DFT results

r²SCAN+rVV10 predicts that C17H11Cl2CuHgN5 (space group P-1) has a magnetic moment per atom of 0.00 μB per atom.

DFT (r2SCAN) gives LaFeCN (space group P4/nmm) a magnetic moment per atom of 0.48 μB per atom.

r²SCAN+U gives RbNiPuBr6 (space group P-31c) a magnetic moment per atom of 0.00 μB per atom.

DFT (r2SCAN) predicts that Ba3SrMg2 (space group P4mm) has a magnetic moment per atom of 0.00 μB per atom.

DFT (r2SCAN) predicts that Zr2FeRh (space group Fm-3m) has a magnetic moment per atom of 0.27 μB per atom.

r²SCAN+rVV10 gives C14H10Cl4FeO2S7 (space group P-1) a magnetic moment per atom of 0.00 μB per atom.

DFT (r2SCAN) gives Rb3GdV2O8 (space group P-3m1) a magnetic moment per atom of 0.50 μB per atom.

DFT (r2SCAN) gives YFe6Zn6 (space group Immm) a magnetic moment per atom of 0.00 μB per atom.

DFT (r2SCAN) predicts that TlCoPaS3 (space group Cmcm) has a magnetic moment per atom of 0.17 μB per atom.

r²SCAN+rVV10 gives Cu2MnSiTe4 (space group I-42m) a magnetic moment per atom of 0.00 μB per atom.

DFT (r2SCAN) gives CrAl2 (space group Pnma) a magnetic moment per atom of 0.00 μB per atom.

r²SCAN+rVV10 predicts that InCrSe3 (space group P2_1/m) has a magnetic moment per atom of 0.00 μB per atom.